Relaxed structures from a DFT study of CH3C(CH)NC(CH2)NC(CH2)CH2 adsorbed on Al/Cu-terminated η2-CuAl(001) (axes b < c < a)

They can include metastable forms and reference structures, such as a clean host or a free molecule. Learned potentials proposed many of the starting structures, and made any amorphous part.

A slab (Al72C8Cu66H10N2), relaxed in rev-vdW-DF2 with the first 96 atoms held:
158
Lattice="12.7364 0 0 -3.9308 11.6078 0 0 0 30" pbc="T T F"
Al 2.988 1.012 6
Al 9.356 1.012 6
Cu 0.957 2.48 6.026
Cu 7.325 2.48 6.026
Al 1.677 4.881 6
Al 8.045 4.881 6
Cu -0.354 6.35 6.026
Cu 6.015 6.35 6.026
Al 0.367 8.75 6
Al 6.735 8.75 6
Cu -1.664 10.219 6.026
Cu 4.704 10.219 6.026
Al 0.236 0.08 6.053
Al 6.604 0.08 6.053
Al -1.074 3.949 6.053
Al 5.294 3.949 6.053
Al -2.385 7.819 6.053
Al 3.984 7.819 6.053
Cu 3.058 3.192 7.314
Cu 9.426 3.192 7.314
Cu 1.748 7.061 7.314
Cu 8.116 7.061 7.314
Cu 0.438 10.931 7.314
Cu 6.806 10.931 7.314
Cu 5.284 1.789 7.399
Cu 11.652 1.789 7.399
Cu 3.973 5.659 7.399
Cu 10.341 5.659 7.399
Cu 2.663 9.528 7.399
Cu 9.031 9.528 7.399
Al 0.909 2.464 8.638
Al 7.277 2.464 8.638
Al -0.401 6.334 8.638
Al 5.967 6.334 8.638
Al -1.711 10.203 8.638
Al 4.657 10.203 8.638
Al 3.487 1.181 8.86
Al 9.855 1.181 8.86
Al 2.177 5.05 8.86
Al 8.545 5.05 8.86
Al 0.866 8.919 8.86
Al 7.235 8.919 8.86
Al 4.754 3.767 9.083
Al 11.123 3.767 9.083
Al 3.444 7.636 9.083
Al 9.812 7.636 9.083
Al 2.134 11.505 9.083
Al 8.502 11.505 9.083
Cu 1.69 0.572 10.321
Cu 8.059 0.572 10.321
Cu 0.38 4.442 10.321
Cu 6.748 4.442 10.321
Cu -0.93 8.311 10.321
Cu 5.438 8.311 10.321
Cu 2.605 3.039 10.406
Cu 8.974 3.039 10.406
Cu 1.295 6.908 10.406
Cu 7.663 6.908 10.406
Cu -0.015 10.777 10.406
Cu 6.353 10.777 10.406
Al 3.986 1.35 11.72
Al 10.354 1.35 11.72
Al 0.37 2.282 11.668
Al 6.738 2.282 11.668
Cu 4.707 3.75 11.694
Cu 11.075 3.75 11.694
Al 2.676 5.219 11.72
Al 9.044 5.219 11.72
Al -0.941 6.151 11.668
Al 5.427 6.151 11.668
Cu 3.397 7.62 11.694
Cu 9.765 7.62 11.694
Al 1.366 9.088 11.72
Al 7.734 9.088 11.72
Al -2.251 10.02 11.668
Al 4.117 10.02 11.668
Cu 2.086 11.489 11.694
Cu 8.455 11.489 11.694
Cu 1.75 0.593 12.982
Cu 8.119 0.593 12.982
Cu 0.44 4.462 12.982
Cu 6.808 4.462 12.982
Cu -0.87 8.331 12.982
Cu 5.498 8.331 12.982
Cu 2.666 3.059 13.067
Cu 9.034 3.059 13.067
Cu 1.355 6.928 13.067
Cu 7.723 6.928 13.067
Cu 0.045 10.798 13.067
Cu 6.413 10.798 13.067
Al 4.659 3.734 14.305
Al 11.028 3.734 14.305
Al 3.349 7.604 14.305
Al 9.717 7.604 14.305
Al 2.039 11.473 14.305
Al 8.407 11.473 14.305
Al 5.911 6.311 14.543
Al -1.776 10.2 14.511
Al 4.596 10.182 14.537
Al 7.207 2.435 14.55
Al 0.866 2.482 14.581
Al -0.404 6.3 14.576
Al 2.14 5.035 14.743
Al 3.439 1.161 14.843
Al 9.795 1.164 14.776
Al 8.488 5.03 14.777
Al 0.83 8.907 14.792
Al 7.169 8.899 14.765
Cu -1.345 8.171 15.944
Cu 1.287 0.447 16.042
Cu 9.164 9.629 16.001
Cu 5.435 1.841 16.117
Cu 11.824 1.786 16.063
Cu 4.141 5.692 16.063
Cu 10.512 5.737 16.085
Cu 2.836 9.573 16.076
Cu 7.617 0.403 16.187
Cu -0.111 4.313 16.166
Cu 6.276 4.274 16.188
Cu 5 8.162 16.166
Al 3.85 3.459 17.097
Al 10.379 3.498 17.12
Al 2.689 7.355 17.11
Al 9.072 7.41 17.082
Al 1.351 11.228 17.136
Cu 1.957 5.042 17.24
Cu 9.773 1.11 17.307
Al 7.739 2.599 17.307
Cu 8.399 5.006 17.29
Al 6.412 6.496 17.303
Cu 0.731 8.87 17.341
Cu 7.141 8.911 17.299
Al -1.357 10.262 17.341
Al 5.194 10.372 17.281
Cu 3.299 1.053 17.501
Al 1.154 2.619 17.485
Al -0.1 6.516 17.5
Al 8.03 11.333 17.585
C -0.071 7.955 18.992
N -1.93 9.505 19.033
N -3.523 11.3 19.172
C 0.627 2.074 19.387
C 1.233 0.753 19.479
H -0.46 2.084 19.529
C -3.169 9.964 19.506
C 2.651 0.689 19.637
H 0.635 7.511 19.712
C -1.157 8.57 19.652
H -0.808 11.36 19.928
H 1.129 2.812 20.025
C 8.61 9.162 20.038
H 3.095 1.566 20.117
H 8.776 8.096 20.186
H 7.671 9.589 20.386
C -1.392 8.247 21.108
H -1.998 7.335 21.22
H -0.426 8.051 21.592
H -1.913 9.058 21.634

A slab (Al72C8Cu66H10N2), relaxed in rev-vdW-DF2 with the first 96 atoms held:
158
Lattice="12.7364 0 0 -3.9308 11.6078 0 0 0 30" pbc="T T F"
Al 2.988 1.012 6
Al 9.356 1.012 6
Cu 0.957 2.48 6.026
Cu 7.325 2.48 6.026
Al 1.677 4.881 6
Al 8.045 4.881 6
Cu -0.354 6.35 6.026
Cu 6.015 6.35 6.026
Al 0.367 8.75 6
Al 6.735 8.75 6
Cu -1.664 10.219 6.026
Cu 4.704 10.219 6.026
Al 0.236 0.08 6.053
Al 6.604 0.08 6.053
Al -1.074 3.949 6.053
Al 5.294 3.949 6.053
Al -2.385 7.819 6.053
Al 3.984 7.819 6.053
Cu 3.058 3.192 7.314
Cu 9.426 3.192 7.314
Cu 1.748 7.061 7.314
Cu 8.116 7.061 7.314
Cu 0.438 10.931 7.314
Cu 6.806 10.931 7.314
Cu 5.284 1.789 7.399
Cu 11.652 1.789 7.399
Cu 3.973 5.659 7.399
Cu 10.341 5.659 7.399
Cu 2.663 9.528 7.399
Cu 9.031 9.528 7.399
Al 0.909 2.464 8.638
Al 7.277 2.464 8.638
Al -0.401 6.334 8.638
Al 5.967 6.334 8.638
Al -1.711 10.203 8.638
Al 4.657 10.203 8.638
Al 3.487 1.181 8.86
Al 9.855 1.181 8.86
Al 2.177 5.05 8.86
Al 8.545 5.05 8.86
Al 0.866 8.919 8.86
Al 7.235 8.919 8.86
Al 4.754 3.767 9.083
Al 11.123 3.767 9.083
Al 3.444 7.636 9.083
Al 9.812 7.636 9.083
Al 2.134 11.505 9.083
Al 8.502 11.505 9.083
Cu 1.69 0.572 10.321
Cu 8.059 0.572 10.321
Cu 0.38 4.442 10.321
Cu 6.748 4.442 10.321
Cu -0.93 8.311 10.321
Cu 5.438 8.311 10.321
Cu 2.605 3.039 10.406
Cu 8.974 3.039 10.406
Cu 1.295 6.908 10.406
Cu 7.663 6.908 10.406
Cu -0.015 10.777 10.406
Cu 6.353 10.777 10.406
Al 3.986 1.35 11.72
Al 10.354 1.35 11.72
Al 0.37 2.282 11.668
Al 6.738 2.282 11.668
Cu 4.707 3.75 11.694
Cu 11.075 3.75 11.694
Al 2.676 5.219 11.72
Al 9.044 5.219 11.72
Al -0.941 6.151 11.668
Al 5.427 6.151 11.668
Cu 3.397 7.62 11.694
Cu 9.765 7.62 11.694
Al 1.366 9.088 11.72
Al 7.734 9.088 11.72
Al -2.251 10.02 11.668
Al 4.117 10.02 11.668
Cu 2.086 11.489 11.694
Cu 8.455 11.489 11.694
Cu 1.75 0.593 12.982
Cu 8.119 0.593 12.982
Cu 0.44 4.462 12.982
Cu 6.808 4.462 12.982
Cu -0.87 8.331 12.982
Cu 5.498 8.331 12.982
Cu 2.666 3.059 13.067
Cu 9.034 3.059 13.067
Cu 1.355 6.928 13.067
Cu 7.723 6.928 13.067
Cu 0.045 10.798 13.067
Cu 6.413 10.798 13.067
Al 4.659 3.734 14.305
Al 11.028 3.734 14.305
Al 3.349 7.604 14.305
Al 9.717 7.604 14.305
Al 2.039 11.473 14.305
Al 8.407 11.473 14.305
Al 5.911 6.311 14.543
Al -1.776 10.2 14.511
Al 4.596 10.182 14.537
Al 7.207 2.435 14.55
Al 0.866 2.482 14.581
Al -0.404 6.3 14.576
Al 2.14 5.035 14.743
Al 3.439 1.161 14.843
Al 9.795 1.164 14.776
Al 8.488 5.03 14.777
Al 0.83 8.907 14.792
Al 7.168 8.899 14.765
Cu -1.345 8.17 15.944
Cu 1.287 0.446 16.042
Cu 9.164 9.629 16.001
Cu 5.435 1.84 16.117
Cu 11.824 1.786 16.063
Cu 4.141 5.691 16.063
Cu 10.512 5.737 16.085
Cu 2.836 9.573 16.076
Cu 7.617 0.403 16.187
Cu -0.111 4.312 16.166
Cu 6.276 4.274 16.188
Cu 5 8.161 16.167
Al 3.85 3.459 17.097
Al 10.378 3.498 17.12
Al 2.689 7.354 17.11
Al 9.072 7.409 17.082
Al 1.351 11.227 17.136
Cu 1.958 5.041 17.239
Cu 9.773 1.11 17.307
Al 7.74 2.599 17.307
Cu 8.399 5.006 17.29
Al 6.412 6.495 17.303
Cu 0.731 8.869 17.342
Cu 7.141 8.911 17.299
Al -1.357 10.261 17.341
Al 5.194 10.372 17.281
Cu 3.299 1.052 17.501
Al 1.154 2.619 17.485
Al -0.1 6.515 17.499
Al 8.029 11.332 17.584
C -0.072 7.954 18.991
N -1.931 9.503 19.033
N -3.524 11.299 19.171
C 0.626 2.073 19.386
C 1.233 0.751 19.479
H -0.46 2.083 19.529
C -3.171 9.963 19.505
C 2.65 0.687 19.637
H 0.633 7.51 19.711
C -1.159 8.568 19.651
H -0.809 11.359 19.928
H 1.129 2.811 20.026
C 8.608 9.161 20.035
H 3.094 1.564 20.118
H 8.774 8.095 20.183
H 7.669 9.588 20.383
C -1.396 8.241 21.106
H -2.005 7.33 21.214
H -0.431 8.041 21.59
H -1.916 9.052 21.634

A slab (Al72C8Cu66H10N2), relaxed in rev-vdW-DF2 with the first 96 atoms held:
158
Lattice="12.7364 0 0 -3.9308 11.6078 0 0 0 30" pbc="T T F"
Al 2.988 1.012 6
Al 9.356 1.012 6
Cu 0.957 2.48 6.026
Cu 7.325 2.48 6.026
Al 1.677 4.881 6
Al 8.045 4.881 6
Cu -0.354 6.35 6.026
Cu 6.015 6.35 6.026
Al 0.367 8.75 6
Al 6.735 8.75 6
Cu -1.664 10.219 6.026
Cu 4.704 10.219 6.026
Al 0.236 0.08 6.053
Al 6.604 0.08 6.053
Al -1.074 3.949 6.053
Al 5.294 3.949 6.053
Al -2.385 7.819 6.053
Al 3.984 7.819 6.053
Cu 3.058 3.192 7.314
Cu 9.426 3.192 7.314
Cu 1.748 7.061 7.314
Cu 8.116 7.061 7.314
Cu 0.438 10.931 7.314
Cu 6.806 10.931 7.314
Cu 5.284 1.789 7.399
Cu 11.652 1.789 7.399
Cu 3.973 5.659 7.399
Cu 10.341 5.659 7.399
Cu 2.663 9.528 7.399
Cu 9.031 9.528 7.399
Al 0.909 2.464 8.638
Al 7.277 2.464 8.638
Al -0.401 6.334 8.638
Al 5.967 6.334 8.638
Al -1.711 10.203 8.638
Al 4.657 10.203 8.638
Al 3.487 1.181 8.86
Al 9.855 1.181 8.86
Al 2.177 5.05 8.86
Al 8.545 5.05 8.86
Al 0.866 8.919 8.86
Al 7.235 8.919 8.86
Al 4.754 3.767 9.083
Al 11.123 3.767 9.083
Al 3.444 7.636 9.083
Al 9.812 7.636 9.083
Al 2.134 11.505 9.083
Al 8.502 11.505 9.083
Cu 1.69 0.572 10.321
Cu 8.059 0.572 10.321
Cu 0.38 4.442 10.321
Cu 6.748 4.442 10.321
Cu -0.93 8.311 10.321
Cu 5.438 8.311 10.321
Cu 2.605 3.039 10.406
Cu 8.974 3.039 10.406
Cu 1.295 6.908 10.406
Cu 7.663 6.908 10.406
Cu -0.015 10.777 10.406
Cu 6.353 10.777 10.406
Al 3.986 1.35 11.72
Al 10.354 1.35 11.72
Al 0.37 2.282 11.668
Al 6.738 2.282 11.668
Cu 4.707 3.75 11.694
Cu 11.075 3.75 11.694
Al 2.676 5.219 11.72
Al 9.044 5.219 11.72
Al -0.941 6.151 11.668
Al 5.427 6.151 11.668
Cu 3.397 7.62 11.694
Cu 9.765 7.62 11.694
Al 1.366 9.088 11.72
Al 7.734 9.088 11.72
Al -2.251 10.02 11.668
Al 4.117 10.02 11.668
Cu 2.086 11.489 11.694
Cu 8.455 11.489 11.694
Cu 1.75 0.593 12.982
Cu 8.119 0.593 12.982
Cu 0.44 4.462 12.982
Cu 6.808 4.462 12.982
Cu -0.87 8.331 12.982
Cu 5.498 8.331 12.982
Cu 2.666 3.059 13.067
Cu 9.034 3.059 13.067
Cu 1.355 6.928 13.067
Cu 7.723 6.928 13.067
Cu 0.045 10.798 13.067
Cu 6.413 10.798 13.067
Al 4.659 3.734 14.305
Al 11.028 3.734 14.305
Al 3.349 7.604 14.305
Al 9.717 7.604 14.305
Al 2.039 11.473 14.305
Al 8.407 11.473 14.305
Al 0.827 2.466 14.507
Al 7.22 2.463 14.548
Al -0.456 6.331 14.543
Al 5.882 6.307 14.548
Al -1.748 10.177 14.568
Al 4.659 10.179 14.602
Al 0.843 8.887 14.724
Al 3.429 1.163 14.751
Al 9.811 1.181 14.795
Al 2.129 5.025 14.796
Al 8.479 5.058 14.76
Al 7.191 8.863 14.787
Cu 1.21 0.418 16.043
Cu 5.415 1.823 16
Cu 7.636 0.44 16.054
Cu 11.827 1.871 16.071
Cu -0.066 4.328 16.149
Cu 6.305 4.257 16.142
Cu 4.164 5.628 16.148
Cu 10.492 5.748 16.055
Cu 2.833 9.607 16.059
Cu 9.193 9.595 16.104
Cu -1.4 8.165 16.202
Cu 4.955 8.164 16.187
Al 10.32 3.536 17.068
Al 2.71 7.366 17.13
Al 7.66 11.241 17.085
Cu 3.261 1.143 17.209
Al 1.358 2.638 17.242
Al 9.012 7.397 17.151
Cu 0.756 8.887 17.198
Cu 9.729 1.176 17.322
Cu 2.1 4.95 17.335
Cu 8.38 5.005 17.273
Al 0.082 6.497 17.31
Al 6.374 6.47 17.315
Cu 7.006 8.912 17.306
Al 7.629 2.601 17.45
Al -1.203 10.355 17.35
Al 1.496 11.293 17.354
Al 4.278 3.44 17.594
Al 4.84 10.341 17.611
C -1.108 11.526 19.003
N 7.18 1.678 19.119
N 5.199 0.395 19.243
C 8.166 0.734 19.443
C 5.831 1.584 19.383
C 9.479 1.27 19.476
C 5.108 2.841 19.52
C 4.073 10.896 19.52
H -2.065 11.528 19.546
H 3.055 10.52 19.649
C 3.901 0.258 19.784
H 9.579 2.322 19.752
H 10.26 0.62 19.877
H 5.723 3.657 19.917
H 4.155 2.75 20.053
H 4.768 10.44 20.238
C 3.808 0.406 21.279
H 2.765 0.496 21.606
H 4.386 1.26 21.66
H 0.308 11.108 21.74

A slab (Al72C8Cu66H10N2), relaxed in rev-vdW-DF2 with the first 96 atoms held:
158
Lattice="12.7364 0 0 -3.9308 11.6078 0 0 0 30" pbc="T T F"
Al 2.988 1.012 6
Al 9.356 1.012 6
Cu 0.957 2.48 6.026
Cu 7.325 2.48 6.026
Al 1.677 4.881 6
Al 8.045 4.881 6
Cu -0.354 6.35 6.026
Cu 6.015 6.35 6.026
Al 0.367 8.75 6
Al 6.735 8.75 6
Cu -1.664 10.219 6.026
Cu 4.704 10.219 6.026
Al 0.236 0.08 6.053
Al 6.604 0.08 6.053
Al -1.074 3.949 6.053
Al 5.294 3.949 6.053
Al -2.385 7.819 6.053
Al 3.984 7.819 6.053
Cu 3.058 3.192 7.314
Cu 9.426 3.192 7.314
Cu 1.748 7.061 7.314
Cu 8.116 7.061 7.314
Cu 0.438 10.931 7.314
Cu 6.806 10.931 7.314
Cu 5.284 1.789 7.399
Cu 11.652 1.789 7.399
Cu 3.973 5.659 7.399
Cu 10.341 5.659 7.399
Cu 2.663 9.528 7.399
Cu 9.031 9.528 7.399
Al 0.909 2.464 8.638
Al 7.277 2.464 8.638
Al -0.401 6.334 8.638
Al 5.967 6.334 8.638
Al -1.711 10.203 8.638
Al 4.657 10.203 8.638
Al 3.487 1.181 8.86
Al 9.855 1.181 8.86
Al 2.177 5.05 8.86
Al 8.545 5.05 8.86
Al 0.866 8.919 8.86
Al 7.235 8.919 8.86
Al 4.754 3.767 9.083
Al 11.123 3.767 9.083
Al 3.444 7.636 9.083
Al 9.812 7.636 9.083
Al 2.134 11.505 9.083
Al 8.502 11.505 9.083
Cu 1.69 0.572 10.321
Cu 8.059 0.572 10.321
Cu 0.38 4.442 10.321
Cu 6.748 4.442 10.321
Cu -0.93 8.311 10.321
Cu 5.438 8.311 10.321
Cu 2.605 3.039 10.406
Cu 8.974 3.039 10.406
Cu 1.295 6.908 10.406
Cu 7.663 6.908 10.406
Cu -0.015 10.777 10.406
Cu 6.353 10.777 10.406
Al 3.986 1.35 11.72
Al 10.354 1.35 11.72
Al 0.37 2.282 11.668
Al 6.738 2.282 11.668
Cu 4.707 3.75 11.694
Cu 11.075 3.75 11.694
Al 2.676 5.219 11.72
Al 9.044 5.219 11.72
Al -0.941 6.151 11.668
Al 5.427 6.151 11.668
Cu 3.397 7.62 11.694
Cu 9.765 7.62 11.694
Al 1.366 9.088 11.72
Al 7.734 9.088 11.72
Al -2.251 10.02 11.668
Al 4.117 10.02 11.668
Cu 2.086 11.489 11.694
Cu 8.455 11.489 11.694
Cu 1.75 0.593 12.982
Cu 8.119 0.593 12.982
Cu 0.44 4.462 12.982
Cu 6.808 4.462 12.982
Cu -0.87 8.331 12.982
Cu 5.498 8.331 12.982
Cu 2.666 3.059 13.067
Cu 9.034 3.059 13.067
Cu 1.355 6.928 13.067
Cu 7.723 6.928 13.067
Cu 0.045 10.798 13.067
Cu 6.413 10.798 13.067
Al 4.659 3.734 14.305
Al 11.028 3.734 14.305
Al 3.349 7.604 14.305
Al 9.717 7.604 14.305
Al 2.039 11.473 14.305
Al 8.407 11.473 14.305
Al 5.911 6.311 14.542
Al -1.776 10.2 14.511
Al 4.596 10.182 14.538
Al 7.207 2.435 14.55
Al 0.866 2.482 14.581
Al -0.404 6.3 14.576
Al 2.14 5.035 14.743
Al 3.439 1.161 14.843
Al 9.795 1.164 14.776
Al 8.488 5.03 14.777
Al 0.83 8.907 14.792
Al 7.169 8.899 14.765
Cu -1.346 8.17 15.944
Cu 1.287 0.447 16.042
Cu 9.164 9.629 16.002
Cu 5.435 1.84 16.117
Cu 11.824 1.786 16.063
Cu 4.141 5.692 16.063
Cu 10.512 5.737 16.085
Cu 2.836 9.573 16.076
Cu 7.617 0.403 16.188
Cu -0.111 4.313 16.166
Cu 6.276 4.274 16.188
Cu 5 8.161 16.166
Al 3.85 3.459 17.097
Al 10.379 3.498 17.12
Al 2.69 7.354 17.11
Al 9.072 7.409 17.083
Al 1.351 11.227 17.136
Cu 1.958 5.042 17.239
Cu 9.773 1.109 17.307
Al 7.74 2.599 17.307
Cu 8.399 5.006 17.29
Al 6.412 6.495 17.302
Cu 0.731 8.869 17.341
Cu 7.141 8.911 17.299
Al -1.357 10.262 17.34
Al 5.194 10.372 17.281
Cu 3.299 1.053 17.501
Al 1.154 2.619 17.485
Al -0.1 6.516 17.5
Al 8.03 11.333 17.585
C -0.071 7.955 18.992
N -1.929 9.505 19.033
N -3.523 11.3 19.171
C 0.627 2.075 19.386
C 1.234 0.753 19.479
H -0.46 2.085 19.529
C -3.168 9.965 19.507
C 2.651 0.69 19.637
H 0.636 7.512 19.711
C -1.155 8.572 19.652
H -0.808 11.361 19.928
H 1.129 2.813 20.025
C 8.613 9.163 20.041
H 3.094 1.567 20.118
H 8.78 8.098 20.19
H 7.674 9.59 20.39
C -1.388 8.25 21.11
H -1.993 7.337 21.224
H -0.421 8.057 21.592
H -1.91 9.061 21.635
